At the LAK on r2SCAN geometries level, an O atom (bonded to 1 In and 3 Zn; 2.77 Å from the defect) at an O vacancy holding two H (charge 0; as one H on metal and a hydroxyl; the missing O was bonded to 3 In; nearest metals In at 2.0 Å, In at 2.1 Å, In at 2.3 Å, Zn at 3.0 Å and Zn at 3.2 Å) in amorphous form of InGaZnO₄ (remark: such values missed their lab check; a learned potential made the glass; it may ionize in a larger cell; includes a lasting rearrangement of the glass) shows a quadrupole coupling C_Q of ¹⁷O of -1.28 MHz.